Formula, Space group, Functional, Hyperbolic bandwidth [eV], "Mean ε2 over 800–2500 nm (interband only, no Drude term)"
orthorhombic In₃Sr, "Cmcm, #63", r2SCAN, 0.00, 44
tetragonal Bi₄Ca₂Sn, "I4/mmm, #139", r2SCAN+rVV10, 0.00, 37
tetragonal CaMg₃Sr₂, "P4/mmm, #123", r2SCAN, 0.00, 13
Sc2Mg2Ag2AuIn, P-4m2, r2SCAN, 0.00, 38